HISS predicts that an O vacancy in amorphous Ga-Sn oxide (Ga:Sn = 1:1) (Fermi level at the conduction band minimum, against ½O2) (remark: a learned potential made the glass; not checked against measurements; some of its traps are shallow in r2SCAN, and may ionise in a larger cell; at some sites another trap is over 1 eV lower) has a formation energy standard deviation among defect sites, charge 0 of 0.59 eV. HSE06 (relaxed in HSE06) predicts that H_O (one H on an O site) in amorphous In-Si-Zn oxide with In:Si:Zn = 3:1:2 (EF − E_CBM = 0, vs. ½O₂ and ½H₂) (remark: a learned potential made the glass; not checked against measurements; some of its traps are shallow in r2SCAN, and may ionise in a larger cell; at some sites another trap is over 1 eV lower) has a formation energy standard deviation among defect sites, charge -1 of 0.46 eV. DFT-HSE06 predicts that V_O in amorphous Ga-Zn-O (Ga:Zn = 1:2 at. ratio) (electron chemical potential at the CBM, ½O₂ as the reservoir) (remark: a learned potential made the glass; not checked against measurements) has a formation energy standard deviation among defect sites, charge +2 of 0.60 eV. HSE06 (relaxed in HSE06) predicts that interstitial hydrogen in amorphous indium tin oxide (In:Sn = 5:1) (electron chemical potential at the CBM, ½H₂ as the reservoir) (remark: a learned potential made the glass; not checked against measurements; some of its traps are shallow in r2SCAN, and may ionise in a larger cell) has a formation energy standard deviation among defect sites, charge -1 of 0.59 eV.